Simulation summary

PBE run on Fe8Co5Ni3 (P2/m), -1.6% biaxial strain in the (001) plane finished: magnetization M = 2.03 Bohr magnetons per atom
PBE run on H2PbCr2As2O10 (C2/m) finished: magnetization M = 0.35 Bohr magnetons per atom
HSE03 run on Cr3CuN (P-4m2), on the lattice of Cr3AgN finished: magnetization M = 0.00 Bohr magnetons per atom
revTPSS run on SbFeO3 (R3c), +0.5% biaxial strain in the (0001) plane finished: magnetization M = 0.00 Bohr magnetons per atom